At the r²SCAN level, indium-doped β-Ga₂O₃ (C2/m) at a doping level of 9.5×10²⁰ cm⁻³ (2.5% of the gallium sites) (r2SCAN cell dimensions of the dopant-free crystal, periodic neutral dopants on 6-coordinate sites with O ligands, spin-orbit effects excluded) (remark: not checked against measurements) shows an energy shift of the top of the valence band on doping, with the cores of the host atoms lined up of -0.007 eV, a Bloch character retained by the valence band edge of 99 %, an atom-projected weight of In at the valence band edge EV of 0.3 %, a conduction-band shift ΔEc relative to the undoped crystal, aligned at the host cores of 0.010 eV, an unfolded weight at the conduction band edge Ec of 100 % and an In contribution to the conduction band minimum of 2.3 %.

According to LAK on r²SCAN geometries, germanium-doped InP (F-43m) with a dopant concentration of 6.1×10²⁰ atoms/cm³ (3.12% of the indium replaced) (ordered neutral dopants, r2SCAN+rVV10 lattice parameters of the pristine host, spin-orbit coupling neglected) (remark: not checked against measurements; its carriers are neither clearly free nor bound) has an energy shift of the top of the valence band on doping, with the cores of the host atoms lined up of -0.029 eV, a Bloch character retained by the valence band edge of 99 %, an atom-projected weight of Ge at the valence band edge EV of 0.3 % and a valence band edge spin splitting (minority minus majority) of 0.013 eV.

At the r²SCAN level, 4H-SiC:Sb (P63mc, [Sb] = 1.0×10²¹ cm⁻³, 2.08% of C sites) (periodically repeated neutral dopants, h site coordinated by 4 Si, r2SCAN lattice constants of the pristine host, site symmetry 3m, no SOC) (remark: not checked against measurements; another form is close in energy, and other methods may prefer it) shows an energy shift of the top of the valence band on doping, with the cores of the host atoms lined up of 0.249 eV, a Bloch character retained by the valence band edge of 62 %, an atom-projected weight of Sb at the valence band edge EV of 21 %, a conduction-band shift ΔEc relative to the undoped crystal, aligned at the host cores of -0.108 eV, an unfolded weight at the conduction band edge Ec of 97 % and a Sb contribution to the conduction band minimum of 3.6 %.

According to r²SCAN, SiGe (F-43m) with C on 0.926% of the Si sites (2.2×10²⁰ cm⁻³) (ordered alloy, periodic array of neutral dopants, at the undoped r2SCAN lattice, no spin-orbit coupling) (remark: not checked against measurements) has an energy shift of the top of the valence band on doping, with the cores of the host atoms lined up of -0.003 eV, a Bloch character retained by the valence band edge of 99 %, an atom-projected weight of C at the valence band edge EV of 0.5 %, a conduction-band shift ΔEc relative to the undoped crystal, aligned at the host cores of 0.001 eV, an unfolded weight at the conduction band edge Ec of 99 % and a C contribution to the conduction band minimum of 0.5 %.

At the LAK on r²SCAN+rVV10 geometries level, 2H-WSe₂:As (P63/mmc, [As] = 6.7×10²⁰ cm⁻³, 2.08% of Se sites) (layered bulk, neutral dopants in a periodic supercell, undoped r2SCAN+rVV10 lattice parameters, without SOC) (remark: not checked against measurements) shows an energy shift of the top of the valence band on doping, with the cores of the host atoms lined up of 0.085 eV, a Bloch character retained by the valence band edge of 95 %, an atom-projected weight of As at the valence band edge EV of 2.8 %, a conduction-band shift ΔEc relative to the undoped crystal, aligned at the host cores of 0.030 eV, an unfolded weight at the conduction band edge Ec of 98 % and an As contribution to the conduction band minimum of 0.2 %.

At the r²SCAN level, germanium-doped InAs (F-43m) with a dopant concentration of 6.6×10²⁰ atoms/cm³ (3.7% of the arsenic replaced) (ordered neutral dopants, r2SCAN+rVV10 lattice parameters of the pristine host, spin-orbit coupling neglected) (remark: not checked against measurements) shows an energy shift of the top of the valence band on doping, with the cores of the host atoms lined up of 0.144 eV, a Bloch character retained by the valence band edge of 88 %, an atom-projected weight of Ge at the valence band edge EV of 9.3 %, a conduction-band shift ΔEc relative to the undoped crystal, aligned at the host cores of 0.083 eV, an unfolded weight at the conduction band edge Ec of 98 % and a Ge contribution to the conduction band minimum of 1.4 %.

According to TASK on r²SCAN geometries, C-doped GaAs (F-43m, 6.25% of As sites substituted, 1.4×10²¹ cm⁻³) (neutral dopants in a periodic supercell, undoped r2SCAN lattice parameters, without SOC) (remark: not checked against measurements) has an energy shift of the top of the valence band on doping, with the cores of the host atoms lined up of 0.065 eV, a Bloch character retained by the valence band edge of 96 %, an atom-projected weight of C at the valence band edge EV of 3.6 %, a conduction-band shift ΔEc relative to the undoped crystal, aligned at the host cores of -0.204 eV, an unfolded weight at the conduction band edge Ec of 92 % and a C contribution to the conduction band minimum of 5.1 %.

According to TASK on r²SCAN geometries, Ge (Fd-3m) with C on 3.12% of the Ge sites (1.4×10²¹ cm⁻³) (periodic array of neutral dopants, at the undoped r2SCAN lattice, no spin-orbit coupling, conduction band edge taken at L) (remark: not checked against measurements) has an energy shift of the top of the valence band on doping, with the cores of the host atoms lined up of -0.046 eV, a Bloch character retained by the valence band edge of 93 %, an atom-projected weight of C at the valence band edge EV of 2.6 %, a conduction-band shift ΔEc relative to the undoped crystal, aligned at the host cores of -0.197 eV, an unfolded weight at the conduction band edge Ec of 89 % and a C contribution to the conduction band minimum of 2.7 %.